First-principles data

## YbCdGe (space group P-62m)
PBEsol, fully quasi-harmonic results
mean linear thermal expansion at 300 K in the full quasi-harmonic approximation by PBEsol: 19.3 10⁻⁶/K

## PaRh2P2 (space group P-3m1)
PBEsol results
mean linear thermal expansion at 300 K in the full quasi-harmonic approximation by PBEsol: 7.0 10⁻⁶/K
share of the other modes' expansion at 300 K that stiffening modes cancel, by PBEsol: 0.0 %
absolute value of the mean linear thermal expansion at 300 K by PBEsol: 6.8 10⁻⁶/K

## Sr4Bi3 (space group I-43d)
PBEsol results
mean linear thermal expansion at 300 K in the full quasi-harmonic approximation by PBEsol: 21.2 10⁻⁶/K
share of the other modes' expansion at 300 K that stiffening modes cancel, by PBEsol: 0.0 %
adiabatic warming under pressure at 300 K by PBEsol: 14.8 K/GPa

## Nd3Bi7 (space group Cmmm)
PBEsol, fully quasi-harmonic results
mean linear thermal expansion at 300 K in the full quasi-harmonic approximation by PBEsol: 18.7 10⁻⁶/K